Computed values

Task: estimate the DFT (r2SCAN) result for BaRu2O8 (space group C2/m).
Answer: average phonon frequency 329 cm^-1, Debye temperature θ_D from the average phonon frequency 630 K, maximum phonon gap 413 cm^-1, ZPVE 61.1 meV per atom and c_V(298 K) 0.457 J g⁻¹ K⁻¹

Task: estimate the r2SCAN+rVV10 result for Al(OH)2I·2H2O (space group C2/c).
Answer: centroid of the Al-projected phonon DOS 428 cm^-1, centroid of the O-projected phonon DOS 465 cm^-1, centroid of the H-projected phonon DOS 1616 cm^-1 and centroid of the I-projected phonon DOS 60 cm^-1